First-principles data

[DFT-LDA] t-phase ZrO2 (P42/nmc) with 12.5 cation % Ge filled layer by layer into adjacent cation planes stacked along [100] of the polar phase, unstrained Zr28Ge4O64 supercell (remark: not checked against measurements; the tetragonal cell is distorted, and is tetragonal only on average): direction-averaged optical permittivity = 5.45
[HSE06 hybrid DFT] diamond cubic elemental silicon, v_Si-O_i pair, total spin moment of 1 μB in the +1 charge state and 0 μB in the 0 charge state: (+/0) defect level above the top of the valence band = 0.09 eV, (+/0) defect level below the bottom of the conduction band = 1.05 eV
[transition-state theory on CCSD(T)//PBE0-D3(BJ)] the gas-phase reaction Hf(NEtMe)(OMe)3 → HfH(OMe)3 + MeN=CHMe (remark: not checked against measurements; the saddle lies below the separated products): log10[k∞(200 °C)/s⁻¹] = -6.5, log10[k∞(300 °C)/s⁻¹] = -3.2, log10[k∞(400 °C)/s⁻¹] = -0.8
[DFT (PBEsol)] hcp-Re symmetric tilt GB, GB plane (11-25), tilt axis [1-100] (remark: not checked against measurements): work of separation (W_sep) = 5.67 J/m2
[LAK on r2SCAN geometries] a-InGaZnO4 model prepared by cooling at 270 K/ps, O atom (bonded to 1 In, 1 Ga and 1 Zn; 3.53 Å from the defect) at interstitial H (charge -1; as a hydroxyl; nearest metals Zn at 2.4 Å, Zn at 2.4 Å, In at 2.5 Å, Ga at 2.6 Å and In at 2.6 Å) (remark: such values missed their lab check; a learned potential made the glass; metals trap two of the electrons, and in HSE06 such forms are almost never as stable as charge +1; the sign means little, as η is near 1): ¹⁷O C_Q = 5.15 MHz
[B2GP-PLYP-D3(BJ)//ωB97X-D3(BJ)] gas-phase DI channel e⁻ + ZrH2F2 → 2e⁻ + ZrHF2⁺ + H (remark: not checked against measurements): thermochemical threshold E_th(0 K) = 10.79 eV
[rev-vdW-DF2] α-cristobalite SiO2(101) with 4.9 single silanols per nm², band of the O-H stretch of OH bonded to Si (3 modes per cell) at the reacting site before the step O-H* + HfBr4 → O-HfBr3* + HBr, 1.6 nm² cell (remark: such values missed their lab check in r2SCAN+rVV10): intensity-weighted harmonic frequency ΣI_iω_i/ΣI_i = 3622 cm^-1
[r2SCAN meta-GGA] a-InGaZnO (In:Ga:Zn = 2:1:2), In atom (bonded to 4 O; 3.49 Å from the defect) at an O vacancy (charge 0; the missing O was bonded to 1 In, 1 Ga and 1 Zn; nearest metals Ga at 1.6 Å, Zn at 1.6 Å, In at 2.0 Å, In at 3.5 Å and Ga at 3.6 Å) (remark: not checked against measurements; a learned potential made the glass; with the core hole its sign may differ): initial-state contribution to the In 1s binding energy shift from the average over In atoms in the defect-free film = -0.01 eV, initial-state indium 1s core-electron binding energy minus that of the same atom without the defect = 0.05 eV
[HSE06 (relaxed in HSE06) + transition-state theory with r2SCAN prefactors] O vacancy that has trapped two H in amorphous In–Zn oxide of composition In:Zn = 5:1, site mean (remark: a learned potential made the glass; not checked against measurements): log₁₀ Γ (Γ in s⁻¹), minimum-barrier H hop between metal sites, charge 0, T = 100 °C = 3.6, log₁₀ Γ (Γ in s⁻¹), minimum-barrier H hop between metal sites, charge 0, T = 250 °C = 6.3, log₁₀ Γ (Γ in s⁻¹), minimum-barrier H hop between metal sites, charge 0, T = 400 °C = 7.9
[r2SCAN+rVV10] NbCl5 on O-precovered Ru(0001) (quarter monolayer, hcp hollows, 2×2 periodicity), non-dissociative adsorption, θ = 0.99 nm⁻²: E_def,surf = 0.29 eV, E(adsorbate in adsorbed geometry) − E(relaxed free adsorbate) = 2.14 eV, ΔE_int of the deformed adsorbate and slab = -5.80 eV, nonlocal correlation contribution to the adsorption energy (dispersion) = -0.92 eV, ΔZPE_ads = 0.02 eV, highest adsorbate harmonic frequency = 383 cm^-1
[rev-vdW-DF2] the reaction CH3N* → CH3* + N* on Si/Ti-terminated Ti5Si3(0001) (remark: this method missed its lab check; the program warned about an electronic state): forward activation barrier from the adsorbed reactant = 1.39 eV
[DD-PBE0 on r2SCAN+rVV10 geometries] BaSnO3 perovskite, (001) film, -2% epitaxial strain, I4/mcm structure (remark: not checked against measurements): calculated band gap = 3.37 eV